Relaxed structures from a DFT study of interstitial C near the interface of SiO2 on 4H-SiC(1-100)

They can include metastable forms and reference structures, such as a clean host or a free molecule. Learned potentials proposed many of the starting structures, and made any amorphous part.

A periodic cell (C81H4O69Si112, charge +2), relaxed in r2SCAN:
266
Lattice="12.3112 0 0 0 10.0772 0 -0.1149 0.7693 25.09" pbc="T T T"
Si 7.619 5.181 0.138
Si 4.524 5.292 0.123
C 4.604 7.205 0.123
C 7.76 7.086 0.175
C 1.496 7.196 0.208
H 3.039 10.045 0.156
Si 10.759 5.156 0.297
Si 1.492 5.307 0.265
C 10.746 7.048 0.342
C 6.065 4.588 1.005
Si 6.159 7.791 1.01
Si 6.094 2.706 1.108
Si 12.304 2.662 1.131
Si 3.031 2.797 1.095
C 0.002 4.546 1.126
C 9.157 4.556 1.083
Si 3.059 7.776 1.095
Si 12.29 7.776 1.142
C 6.169 9.672 1.135
Si 9.189 2.712 1.196
C 3.038 4.691 1.158
Si 9.216 7.776 1.157
C 3.047 9.644 1.181
C 9.196 9.669 1.154
C 12.239 9.653 1.17
Si 1.502 0.206 2.018
Si 4.596 0.217 1.997
C 1.532 2.1 2.017
C 4.555 2.116 1.99
Si 7.667 0.208 2.051
Si 10.728 0.202 2.06
C 7.64 2.103 2.052
C 10.744 2.096 2.058
Si 6.071 5.234 2.789
Si 9.18 5.237 2.842
C 6.143 7.133 2.822
Si 0.008 5.215 2.871
Si 3.046 5.265 2.915
C 9.209 7.128 2.925
C 12.292 7.115 2.914
C 3.055 7.152 2.897
C 7.611 4.605 3.699
C 10.752 4.596 3.73
Si 1.521 2.714 3.796
Si 4.567 2.72 3.776
Si 7.639 2.71 3.807
Si 10.759 2.703 3.815
C 1.512 4.607 3.824
C 4.583 4.614 3.785
Si 1.52 7.76 3.801
Si 4.599 7.767 3.759
Si 7.658 7.776 3.754
Si 10.755 7.766 3.782
C 1.504 9.646 3.809
C 10.741 9.642 3.833
C 4.597 9.654 3.791
C 7.668 9.65 3.823
Si -0.021 0.19 4.709
Si 3.05 0.194 4.688
Si 6.119 0.197 4.692
Si 9.206 0.169 4.709
C 3.047 2.091 4.694
C 6.113 2.092 4.684
C 9.204 2.095 4.731
C 12.287 2.089 4.706
Si 10.93 5.337 5.406
Si 7.44 5.354 5.371
Si 1.524 5.232 5.6
Si 4.562 5.236 5.565
C 1.516 7.124 5.595
C 4.592 7.131 5.559
C 7.637 7.182 5.556
C 10.77 7.167 5.582
C 9.163 4.919 5.95
Si 6.118 2.702 6.448
C 6.13 4.604 6.448
Si -0.022 2.696 6.477
Si 3.045 2.707 6.468
C 3.05 4.598 6.494
C 12.248 4.601 6.492
Si 9.206 7.732 6.49
Si 0.001 7.758 6.509
Si 3.059 7.751 6.481
Si 6.102 7.771 6.476
C -0.015 9.631 6.492
C 3.049 9.64 6.475
C 6.12 9.643 6.474
C 9.215 9.627 6.51
Si 9.226 2.398 6.562
C 9.242 4.249 7.02
C 4.592 2.09 7.332
C 7.63 2.042 7.392
C 10.801 2.032 7.441
C 1.501 2.088 7.364
Si 7.646 10.217 7.396
Si 10.784 10.211 7.424
Si 1.518 10.268 7.384
Si 4.583 10.27 7.363
Si 6.121 5.241 8.241
C 6.149 7.125 8.24
Si 3.056 5.226 8.289
Si 12.271 5.238 8.303
C -0.035 7.123 8.29
C 3.065 7.12 8.267
C 9.218 7.099 8.287
Si 9.227 5.26 8.599
Si 1.495 2.697 9.146
Si 4.595 2.706 9.096
C 4.598 9.618 9.127
Si 7.654 2.685 9.176
Si 10.774 2.687 9.247
C 1.492 4.589 9.156
C 4.615 4.596 9.168
C 7.619 4.583 9.168
Si 1.524 7.745 9.169
Si 4.62 7.735 9.155
Si 7.665 7.745 9.18
Si 10.751 7.745 9.22
C 1.507 9.631 9.161
C 7.681 9.623 9.165
C 10.762 9.624 9.2
C 10.782 4.591 9.313
C 3.057 2.05 9.928
C 6.103 2.063 9.987
C 9.2 2.073 10.048
Si 3.064 10.228 10.028
Si 6.121 10.256 10.023
C 0.002 2.089 10.14
Si -0.007 10.263 10.114
Si 9.219 10.262 10.077
Si 1.492 5.234 10.942
Si 7.624 5.238 10.933
C 1.524 7.125 10.94
C 4.669 7.111 10.934
Si 4.646 5.218 11.002
C 7.681 7.129 10.957
C 10.721 7.144 11.024
Si 10.752 5.257 11.123
Si 3.042 2.696 11.638
Si 6.061 2.666 11.753
Si 9.214 2.676 11.84
C 3.039 4.585 11.759
C 9.125 4.558 11.822
Si 3.116 7.696 11.791
Si -0.013 7.765 11.84
C 3.077 9.565 11.805
C 6.138 9.668 11.782
C 6.192 4.541 11.904
Si 6.17 7.799 11.859
Si 9.18 7.816 11.908
C -0.012 9.624 11.899
C 9.223 9.689 11.856
Si 0 2.748 11.972
C -0.014 4.644 11.979
C 4.514 2.078 12.613
C 1.622 2.043 12.676
C 7.604 2.105 12.659
C 10.743 2.081 12.745
Si 1.575 10.216 12.717
Si 4.59 10.267 12.681
Si 7.648 10.316 12.703
Si 10.768 10.283 12.819
O 8.685 4.928 13.188
O 3.298 6.923 13.237
O -0.045 7.104 13.335
Si 3.009 5.333 13.481
O 6.383 7.475 13.475
O 8.971 7.545 13.526
Si 7.144 4.43 13.586
Si 0.109 5.511 13.668
H 10.673 2.465 13.774
O 7.3 2.812 13.914
O 2.131 2.523 13.969
H 4.625 9.801 14.08
Si 3.776 2.765 14.159
O 1.59 5.251 14.238
O 1.724 9.702 14.235
O 7.607 9.699 14.208
O 4.032 4.393 14.328
Si 7.652 8.069 14.369
O 10.819 9.801 14.373
O 11.375 5.087 14.808
O 6.657 5.11 14.921
O 4.222 2.065 15.512
O 2.788 7.734 15.745
Si 1.752 8.987 15.689
Si 11.181 9.394 15.913
O 7.643 7.785 15.953
O 0.227 8.501 15.967
O 10.996 3.091 16.45
Si 11.308 4.678 16.38
Si 6.093 5.162 16.441
O 5.061 6.41 16.462
O 9.942 8.659 16.603
O 11.508 0.611 16.796
Si 3.975 7.526 16.848
O 2.263 10.095 16.764
Si 4.184 2.832 16.947
O 5.469 3.781 17
O 2.932 3.851 17.06
O 0.427 4.933 17.133
O 10.088 5.456 17.072
O 4.606 9.027 17.113
O 7.388 5.283 17.345
Si 8.5 8.342 17.261
Si 11.68 2.032 17.469
O 0.918 2.424 17.707
Si 3.565 10.146 17.747
Si 1.517 3.927 17.821
O 4.141 1.571 17.964
Si 8.794 5.538 18.044
O 7.76 9.637 17.95
O 3.232 7.093 18.225
O 8.684 7.148 18.375
O 11.011 2.141 18.928
O 8.925 4.365 19.172
O 3.155 9.582 19.211
O 1.804 4.341 19.353
Si 8.016 10.21 19.482
Si 3.319 8.003 19.567
O 9.592 9.791 19.588
O 7.892 1.788 19.771
O 4.81 7.774 20.141
Si 8.57 3.237 20.318
O 11.685 8.141 20.326
Si 11.278 2.149 20.526
O 2.084 7.578 20.491
O 7.015 9.322 20.46
Si 10.673 9.369 20.708
Si 1.197 4.329 20.847
O 0.202 3.066 21.002
Si 6.114 8.071 21.04
O 11.545 10.704 21.028
O 9.904 2.767 21.117
O 0.373 5.72 21.062
Si 0.596 7.326 21.056
O 6.942 6.68 21.21
O 7.784 4.17 21.433
O 2.438 4.129 21.912
O 9.668 8.987 21.915
Si 7.799 5.646 22.126
O 9.238 6.426 22.348
O 5.508 8.344 22.516
O 0.595 7.897 22.564
Si 9.37 7.904 23.034
O 2.934 8.967 23.08
Si 2.746 4.503 23.446
Si 1.403 8.8 23.602
Si 4.472 8.939 23.57
O 4.092 5.421 23.718
O 7.293 5.478 23.681
O 0.778 10.318 23.666
O 4.954 10.507 23.718
O 7.643 0.913 23.834
O 10.497 0.881 23.866
O 1.467 5.426 23.869
O 7.999 8.268 23.885
H 10.708 5.496 23.983
O 10.645 8.148 24.022
Si 11.988 1.05 24.529
Si 6.166 1.131 24.518
O 2.861 3.269 24.548
Si 9.07 1.219 24.561
O -0.093 2.668 24.749
O 5.96 2.74 24.727
O 9.082 2.839 24.793

A periodic cell (C81H4O69Si112, charge +2), relaxed in r2SCAN:
266
Lattice="12.3112 0 0 0 10.0772 0 -0.1149 0.7693 25.09" pbc="T T T"
Si 4.529 5.277 0.14
C 4.602 7.188 0.124
H 3.05 10.025 0.137
Si 7.621 5.164 0.157
C 7.758 7.069 0.174
C 1.491 7.18 0.21
Si 10.751 5.141 0.316
Si 1.482 5.291 0.28
C 10.741 7.033 0.344
C 6.073 4.576 1.03
Si 6.157 7.771 1.013
Si 6.091 2.693 1.104
Si 12.297 2.652 1.123
Si 3.029 2.784 1.092
C 9.153 4.54 1.103
C 12.302 4.535 1.149
Si 3.058 7.76 1.09
Si 12.283 7.758 1.144
C 6.159 9.654 1.122
C 9.188 9.653 1.141
Si 9.182 2.697 1.19
C 3.036 4.675 1.16
Si 9.21 7.757 1.16
C 3.047 9.629 1.163
C 12.235 9.638 1.157
Si 1.504 0.196 1.989
Si 4.592 0.204 1.987
Si 7.654 0.19 2.035
Si 10.721 0.185 2.043
C 1.528 2.087 2.005
C 4.551 2.102 1.985
C 7.63 2.085 2.039
C 10.742 2.079 2.043
Si 6.103 5.216 2.84
C 6.14 7.115 2.824
Si 9.177 5.21 2.879
Si 12.283 5.199 2.913
Si 3.047 5.25 2.914
C 3.055 7.138 2.89
C 9.202 7.107 2.921
C 12.285 7.101 2.915
Si 1.517 2.709 3.78
Si 4.568 2.712 3.77
Si 7.641 2.707 3.791
Si 10.739 2.704 3.795
C 1.51 4.595 3.817
C 4.582 4.602 3.787
C 7.639 4.592 3.774
C 10.725 4.589 3.791
Si 1.517 7.742 3.78
Si 7.652 7.73 3.765
Si 10.744 7.727 3.79
Si 4.6 7.753 3.751
C 1.513 9.631 3.777
C 4.591 9.641 3.784
C 7.646 9.618 3.798
C 10.732 9.619 3.814
Si -0.012 0.187 4.633
Si 9.173 0.183 4.639
Si 3.047 0.188 4.67
Si 6.116 0.189 4.677
C 3.04 2.083 4.685
C 6.109 2.082 4.676
C 9.194 2.075 4.688
C 12.281 2.079 4.684
Si 7.642 5.219 5.547
Si 1.511 5.221 5.58
Si 4.583 5.231 5.555
Si 10.731 5.215 5.56
C 1.515 7.116 5.577
C 4.591 7.129 5.555
C 7.65 7.111 5.555
C 10.74 7.11 5.583
Si -0.027 2.706 6.45
Si 3.043 2.711 6.45
Si 6.112 2.709 6.437
Si -0.024 7.72 6.445
Si 6.124 7.747 6.449
Si 9.184 7.718 6.429
C 0.003 9.619 6.423
C 9.158 9.618 6.418
Si 9.188 2.703 6.454
C 3.048 4.601 6.482
C 6.113 4.595 6.452
C 9.195 4.582 6.452
C 12.264 4.586 6.471
Si 3.054 7.746 6.46
C 3.036 9.636 6.471
C 6.126 9.636 6.47
Si 10.735 0.22 7.073
C 4.582 2.083 7.325
C 7.658 2.087 7.35
Si 4.582 10.266 7.34
C 1.49 2.091 7.357
C 10.742 2.066 7.379
Si 1.505 10.281 7.362
Si 7.657 10.278 7.35
Si -0.027 5.181 8.248
Si 6.106 5.233 8.216
Si 9.17 5.175 8.226
C -0.007 7.079 8.246
C 6.136 7.128 8.232
C 9.155 7.067 8.218
Si 3.056 5.235 8.264
C 3.053 7.132 8.261
C 10.729 9.28 8.658
Si 1.516 2.727 9.12
Si 4.588 2.716 9.076
Si 7.627 2.728 9.112
C 1.498 4.601 9.149
C 7.634 4.598 9.096
Si 10.712 7.435 9.113
Si 4.615 7.737 9.137
C 4.592 9.621 9.117
C 7.693 9.642 9.149
Si 10.75 2.707 9.188
C 4.601 4.605 9.162
C 10.72 4.605 9.197
Si 1.515 7.744 9.159
Si 7.659 7.74 9.151
C 1.481 9.646 9.171
C 10.781 9.98 9.712
C 3.054 2.057 9.927
C 6.1 2.076 9.97
Si 3.077 10.239 10.021
Si 6.105 10.272 10.006
C 9.167 2.139 10.053
C 0.017 2.169 10.145
Si 9.011 0.315 10.233
Si 0.188 0.327 10.297
Si 7.631 5.24 10.848
Si 1.484 5.247 10.926
C 1.514 7.141 10.936
C 4.658 7.126 10.926
C 7.673 7.142 10.933
Si 4.638 5.231 10.981
Si 10.714 5.25 11.04
C 10.706 7.169 10.97
Si 3.037 2.716 11.633
Si 6.056 2.689 11.731
C 3.028 4.603 11.753
C 9.107 4.587 11.794
Si 3.113 7.711 11.786
Si -0.022 7.774 11.818
Si 6.163 7.806 11.842
C 3.072 9.584 11.81
C 6.133 9.686 11.777
Si 9.198 2.72 11.852
C 6.197 4.561 11.86
C -0.049 4.678 11.943
Si 9.15 7.819 11.889
C 9.186 9.708 11.928
Si -0.01 2.799 11.986
C 0.011 9.643 11.984
C 4.51 2.103 12.609
C 1.614 2.07 12.69
C 7.59 2.13 12.672
C 10.732 2.113 12.748
Si 4.588 10.29 12.677
Si 1.61 10.238 12.784
Si 7.598 10.34 12.761
Si 10.758 10.319 12.872
O 8.678 4.972 13.155
O 3.284 6.945 13.234
O 12.194 7.121 13.312
Si 7.129 4.481 13.546
Si 2.989 5.354 13.47
O 6.383 7.484 13.459
O 8.968 7.565 13.514
Si 0.065 5.53 13.646
H 10.664 2.507 13.775
O 7.284 2.866 13.904
O 2.127 2.563 13.972
H 4.633 9.823 14.075
Si 3.776 2.794 14.16
O 1.555 5.282 14.197
O 7.566 9.7 14.249
O 4.01 4.423 14.329
O 1.784 9.739 14.294
Si 7.644 8.063 14.372
O 10.81 9.837 14.417
O 11.362 5.081 14.804
O 6.626 5.153 14.879
O 4.215 2.074 15.503
Si 1.776 8.984 15.732
O 2.811 7.73 15.758
O 7.655 7.766 15.95
Si 11.189 9.387 15.948
O 0.241 8.501 15.959
O 11.029 3.07 16.436
Si 11.332 4.662 16.379
Si 6.115 5.16 16.422
O 5.086 6.408 16.498
O 9.953 8.63 16.613
O 11.518 0.589 16.847
O 2.272 10.072 16.827
Si 4.205 2.828 16.948
Si 3.994 7.522 16.87
O 5.495 3.773 16.97
O 2.96 3.85 17.081
O 0.46 4.917 17.109
O 10.132 5.434 17.107
O 4.628 9.023 17.126
O 7.446 5.241 17.274
Si 8.504 8.319 17.27
Si 11.7 2.027 17.485
O 0.942 2.412 17.703
Si 1.537 3.917 17.829
Si 3.598 10.138 17.782
O 4.177 1.566 17.961
Si 8.812 5.507 18.045
O 7.766 9.613 17.953
O 3.229 7.102 18.235
O 8.677 7.116 18.373
O 11.03 2.165 18.936
O 8.908 4.339 19.175
O 3.21 9.582 19.251
O 1.802 4.329 19.361
Si 8.019 10.187 19.491
Si 3.336 7.992 19.591
O 9.598 9.777 19.586
O 7.891 1.765 19.778
O 4.826 7.728 20.143
Si 8.564 3.216 20.331
O 11.694 8.134 20.317
Si 11.284 2.144 20.539
O 2.087 7.576 20.497
O 7.019 9.293 20.461
Si 10.678 9.356 20.711
Si 1.2 4.324 20.861
O 0.206 3.06 21.022
O 11.548 10.694 21.021
O 9.903 2.751 21.123
O 0.374 5.714 21.056
Si 0.598 7.319 21.06
Si 6.122 8.042 21.052
O 6.95 6.654 21.221
O 7.782 4.148 21.444
O 2.445 4.133 21.917
O 9.673 8.963 21.911
Si 7.805 5.622 22.146
O 9.244 6.404 22.35
O 5.502 8.322 22.517
O 0.588 7.886 22.564
Si 9.372 7.883 23.038
O 2.93 8.945 23.079
Si 2.748 4.497 23.458
Si 1.399 8.785 23.608
Si 4.468 8.92 23.574
O 4.097 5.409 23.73
O 7.301 5.455 23.696
O 0.774 10.304 23.657
O 4.949 10.49 23.704
O 7.635 0.901 23.823
O 10.491 0.871 23.854
O 1.461 5.41 23.88
O 7.997 8.244 23.879
H 10.698 5.481 24.002
O 10.645 8.132 24.023
Si 11.982 1.038 24.52
Si 6.157 1.117 24.509
O 2.861 3.254 24.545
Si 9.063 1.206 24.553
O -0.094 2.656 24.739
O 5.947 2.726 24.72
O 9.074 2.827 24.784

A periodic cell (C81H4O69Si112, charge +1, net moment 1 μB), relaxed in r2SCAN:
266
Lattice="12.3112 0 0 0 10.0772 0 -0.1149 0.7693 25.09" pbc="T T T"
Si 7.611 5.184 0.139
Si 4.512 5.296 0.12
C 4.594 7.21 0.119
C 7.753 7.09 0.173
C 1.488 7.202 0.206
H 3.028 10.05 0.157
Si 10.751 5.162 0.302
Si 1.478 5.311 0.27
C 10.739 7.055 0.342
C 6.049 4.591 0.987
Si 6.151 7.794 1.012
Si 6.084 2.708 1.105
Si 12.29 2.671 1.141
Si 3.019 2.801 1.101
C 9.149 4.562 1.079
C 12.303 4.554 1.132
Si 3.05 7.78 1.098
Si 12.282 7.783 1.146
C 6.16 9.675 1.133
Si 9.179 2.719 1.199
C 3.026 4.695 1.156
Si 9.209 7.78 1.162
C 3.037 9.648 1.181
C 9.189 9.674 1.154
C 12.23 9.662 1.172
Si 1.493 0.213 2.023
Si 4.588 0.219 2
C 1.521 2.106 2.02
C 4.545 2.118 1.987
C 7.629 2.104 2.045
Si 7.659 0.211 2.055
Si 10.717 0.216 2.068
C 10.732 2.11 2.066
Si 6.061 5.234 2.777
Si 9.169 5.239 2.848
C 6.135 7.135 2.813
Si -0.012 5.223 2.885
Si 3.034 5.267 2.919
C 9.207 7.135 2.924
C 12.29 7.125 2.91
C 3.048 7.154 2.894
C 7.583 4.605 3.659
C 10.74 4.615 3.744
Si 1.508 2.721 3.804
Si 4.56 2.721 3.778
Si 7.631 2.717 3.804
Si 10.737 2.722 3.834
C 1.502 4.613 3.826
C 4.572 4.613 3.778
Si 1.514 7.764 3.803
Si 4.596 7.765 3.757
Si 7.652 7.772 3.757
Si 10.758 7.785 3.786
C 1.495 9.652 3.811
C 4.589 9.653 3.789
C 7.662 9.65 3.82
C 10.732 9.66 3.831
Si 3.044 0.196 4.689
Si 6.115 0.193 4.693
Si 9.195 0.179 4.72
Si 12.28 0.202 4.714
C 3.037 2.093 4.693
C 6.103 2.088 4.68
C 9.184 2.103 4.745
C 12.274 2.1 4.71
Si 7.48 5.313 5.352
Si 10.877 5.38 5.441
C 7.633 7.167 5.541
Si 1.51 5.236 5.607
Si 4.569 5.228 5.562
C 1.521 7.129 5.594
C 4.592 7.123 5.553
C 10.802 7.214 5.567
C 9.161 4.964 5.946
C 6.136 4.59 6.436
Si 3.037 2.708 6.47
Si 6.116 2.689 6.452
Si 12.264 2.709 6.485
C 3.048 4.597 6.491
C 12.234 4.615 6.497
Si 3.063 7.747 6.476
Si 9.215 7.707 6.475
Si 0.006 7.776 6.502
Si 6.11 7.754 6.462
C -0.013 9.644 6.497
C 3.046 9.639 6.474
C 6.113 9.624 6.469
C 9.208 9.613 6.51
Si 9.175 2.444 6.59
C 9.245 4.225 7.03
C 4.582 2.082 7.33
C 7.597 1.993 7.405
C 10.782 2.03 7.444
C 1.492 2.095 7.364
Si 7.639 10.197 7.395
Si 10.773 10.216 7.42
Si 1.515 10.275 7.382
Si 4.584 10.261 7.358
Si 6.146 5.225 8.228
C 6.16 7.112 8.233
Si -0.036 5.234 8.309
Si 3.067 5.22 8.285
C -0.025 7.123 8.288
C 3.073 7.115 8.264
C 9.237 7.08 8.28
Si 9.279 5.221 8.561
Si 1.498 2.695 9.145
Si 4.601 2.697 9.092
Si 4.633 7.724 9.145
C 4.604 9.609 9.124
Si 7.655 2.674 9.165
Si 10.778 2.686 9.245
C 1.505 4.586 9.159
C 4.629 4.587 9.162
C 7.644 4.573 9.163
Si 1.531 7.74 9.163
Si 7.684 7.723 9.169
Si 10.756 7.736 9.213
C 1.513 9.627 9.16
C 7.686 9.6 9.167
C 10.767 9.617 9.199
C 10.811 4.586 9.353
C 3.062 2.043 9.927
C 6.106 2.052 9.99
C 9.203 2.064 10.049
Si 3.071 10.221 10.023
Si 6.13 10.244 10.017
C 0.008 2.082 10.143
Si -0.004 10.257 10.109
Si 9.223 10.253 10.07
Si 1.503 5.228 10.941
Si 7.643 5.222 10.918
C 1.534 7.119 10.939
C 4.68 7.102 10.93
Si 4.66 5.209 10.993
C 7.694 7.115 10.954
C 10.733 7.137 11.027
Si 10.768 5.247 11.13
Si 3.05 2.688 11.634
Si 6.07 2.658 11.747
Si 9.22 2.671 11.835
C 3.052 4.578 11.76
C 9.137 4.552 11.831
Si 3.127 7.687 11.785
Si -0.004 7.758 11.837
Si 6.183 7.787 11.849
C 3.085 9.557 11.803
C 6.145 9.658 11.781
C 6.205 4.532 11.9
Si 9.19 7.805 11.901
C -0.004 9.617 11.898
C 9.23 9.68 11.855
Si 0.008 2.743 11.97
C 0.003 4.638 11.994
C 4.522 2.07 12.614
C 1.63 2.036 12.675
C 7.61 2.097 12.66
C 10.75 2.073 12.743
Si 1.583 10.21 12.709
Si 4.599 10.258 12.675
Si 7.656 10.308 12.697
Si 10.774 10.277 12.812
O 8.692 4.917 13.198
O 3.312 6.916 13.236
O -0.024 7.101 13.338
Si 3.022 5.326 13.477
O 6.392 7.466 13.472
O 8.982 7.538 13.525
Si 7.149 4.421 13.576
Si 0.131 5.507 13.668
H 10.678 2.457 13.772
O 7.302 2.804 13.916
O 2.138 2.514 13.972
H 4.631 9.794 14.077
Si 3.783 2.757 14.154
O 1.61 5.251 14.25
O 1.728 9.703 14.234
O 7.615 9.692 14.206
O 4.041 4.384 14.332
Si 7.66 8.062 14.358
O 10.825 9.8 14.373
O 11.394 5.094 14.815
O 6.658 5.101 14.915
O 4.222 2.061 15.515
O 2.795 7.735 15.743
Si 1.757 8.988 15.683
O 7.65 7.781 15.947
Si 11.185 9.393 15.909
O 0.234 8.504 15.974
O 11.006 3.092 16.449
Si 11.319 4.68 16.38
Si 6.098 5.156 16.431
O 5.066 6.406 16.466
O 9.949 8.658 16.606
O 11.508 0.609 16.801
Si 3.979 7.523 16.845
O 2.27 10.094 16.762
Si 4.188 2.829 16.945
O 5.474 3.778 17.001
O 2.939 3.849 17.074
O 0.432 4.93 17.144
O 10.097 5.453 17.076
O 4.612 9.023 17.116
O 7.394 5.277 17.337
Si 8.503 8.34 17.253
Si 11.684 2.031 17.469
O 0.922 2.42 17.712
Si 3.571 10.144 17.744
Si 1.521 3.923 17.829
O 7.762 9.634 17.946
O 4.15 1.568 17.965
Si 8.797 5.536 18.039
O 3.231 7.092 18.221
O 8.685 7.146 18.37
O 11.012 2.147 18.926
O 8.923 4.362 19.168
O 3.157 9.582 19.208
O 1.803 4.336 19.362
Si 8.012 10.208 19.478
Si 3.317 8.001 19.562
O 9.588 9.795 19.587
O 7.885 1.788 19.765
O 4.807 7.769 20.135
Si 8.563 3.238 20.315
O 11.681 8.144 20.321
Si 11.272 2.15 20.526
O 2.078 7.579 20.482
O 7.008 9.321 20.453
Si 10.668 9.37 20.709
Si 1.19 4.333 20.854
O 0.191 3.073 21.005
Si 6.107 8.071 21.041
O 11.543 10.705 21.023
O 9.895 2.763 21.113
O 0.367 5.725 21.059
Si 0.592 7.332 21.056
O 6.936 6.68 21.206
O 7.778 4.175 21.425
O 2.427 4.131 21.918
O 9.663 8.988 21.911
Si 7.797 5.65 22.126
O 9.235 6.432 22.334
O 5.493 8.345 22.51
O 0.592 7.911 22.557
Si 9.366 7.905 23.035
O 2.925 8.978 23.075
Si 2.73 4.509 23.455
Si 1.396 8.809 23.607
Si 4.463 8.943 23.573
O 4.074 5.431 23.71
O 7.293 5.482 23.675
O 0.767 10.327 23.666
O 4.953 10.509 23.71
O 7.638 0.916 23.834
O 10.49 0.886 23.865
O 1.449 5.432 23.869
O 7.992 8.264 23.877
H 10.708 5.513 23.985
O 10.64 8.15 24.018
Si 6.16 1.132 24.521
Si 11.978 1.058 24.538
O 2.848 3.273 24.549
Si 9.064 1.223 24.568
O 5.949 2.741 24.721
O -0.106 2.677 24.753
O 9.077 2.844 24.792
